We ran r2SCAN on r2SCAN+rVV10 geometries on a freestanding HfO2 membrane with (101) faces and 6 cation layers, derived from the tetragonal P42/nmc polymorph (indexed on a 3.6 × 3.6 × 5.2 Å cell, with 2 H2O taken up on each face, doped with 1 Al for Hf and 1 interstitial H per 45 Å² cell, dopants in the second cation layer at the face with the lower vacuum level before doping) (remark: not checked against measurements; the doped film is only metastable) and found that its Al dopant formation energy with α-Al2O3 and H2O as sources and monoclinic HfO2 as sink is 0.375 eV per Al.